DFT results

Within r2SCAN, a Zn atom (bonded to 4 O; 2.49 Å from the defect) at interstitial H (charge +1; as a hydroxyl; nearest metals Zn at 2.4 Å, Ga at 2.4 Å, Zn at 2.5 Å, Zn at 2.7 Å and Ga at 2.9 Å) in amorphous gallium zinc oxide with an atomic Ga:Zn ratio of 1:2 (remark: not checked against measurements; a learned potential made the glass; without the cell's charged background, about 0.2 eV higher per unit of positive charge; with the core hole its sign may differ) is found to have an initial-state chemical shift of the Zn 1s binding energy from its mean in the defect-free film of 0.36 eV and an initial-state contribution to the Zn 1s binding energy shift, referenced to the same atom with no defect present of 0.30 eV.